When In4NP2Sb (Pm) is calculated with HSE06, the calculated band gap is 0.00 eV.
We ran GFN1-xTB (tight binding) on B2AsN (P-4m2) and found that its transverse speed of sound in a polycrystal is 5.979 km/s and its elastic Debye temperature is 934.0 K.
We ran r2SCAN on ordered TiSn$_{0.5}$Si$_{1.5}$C$_3$ (P1) and found that its formation energy is 0.40 eV per atom.
When Bi$_2$GaS$_6$Sb (R3m) (P = 6 GPa) is calculated with HSE06+D3(BJ) (remark: doubtful: the gap is so narrow that the bands may be inverted), the hole mass (harmonic mean over directions) is 0.203 m_e.
We ran r2SCAN+rVV10 on D022 trinickel aluminide and found that its mean Fermi velocity is 1.810 10⁵ m/s.
We ran r2SCAN on InAlWS6 (P-31c) and found that its volume is 20.1 Å³ per atom.
When C$_{12}$H$_4$F$_4$Cl$_2$O$_2$ (P-1) (P = 1 GPa) is calculated with r2SCAN+D3(BJ), the longest distance from C to its first shell of neighbours is 1.387 Å and the change in volume is -7.092 %.
We ran LDA on MoRh (P4/mmm) ((001) in-plane biaxial strain of -1.6%) and found that its density of states within about 0.2 eV of the Fermi level is 0.553 states/eV per atom and its mean Fermi velocity is 7.121 10⁵ m/s.
We ran r2SCAN on HfO$_4$W (P2$_1$3) and found that its density is 11.60 g/cm³, its mean distance to the nearest neighbour is 2.054 Å, its lattice constant a is 6.249 Å and its mean distance from the Hf site to its 3 nearest neighbours is 2.216 Å.
We ran r2SCAN on Ag$_3$O$_4$Sb (C2/c) (with the lattice vectors of Ag$_3$AsO$_4$) and found that its mean distance to the nearest neighbour is 1.989 Å and its mean distance from the Sb site to its 4 nearest neighbours is 1.889 Å.
When C$_{12}$H$_6$N$_2$O$_2$S$_2$ (P2$_1$/c) (P = 6 GPa) is calculated with evGW0@r2SCAN, the calculated band gap is 2.00 eV.
When MoPtSe$_4$ (C2/m) is calculated with SCAN+rVV10, the density of states within about 0.2 eV of the Fermi level is 0.543 states/eV per atom.
When Ba3CaTe2Se2 (Pm) is calculated with HSE12s (remark: doubtful: it includes the strain energy of another functional's geometry), the energy relative to the Cmmm order is -38.52 meV/atom.
We ran PET-OMat-S (machine-learned potential) on PbPd$_8$Sn$_3$ (Pm) and found that its volume is 17.6 Å³ per atom.
When C$_4$H$_5$NO$_4$S (P-1) is calculated with MACE-MPA-0+D3(BJ) (machine-learned potential), the shear modulus (Hill average) is 7.97 GPa, the Young's modulus (Hill average) is 21.07 GPa and the Poisson's ratio (Hill average) is 0.322.
When CoSiZr (Pnma) ((100) in-plane biaxial strain of +1.5%) is calculated with r2SCAN, the lattice constant a is 6.392 Å, the lattice constant b is 3.903 Å, the lattice constant c is 7.180 Å, the density is 6.609 g/cm³, the mean distance to the nearest neighbour is 2.461 Å and the shortest distance from Co to its first shell of neighbours is 2.317 Å.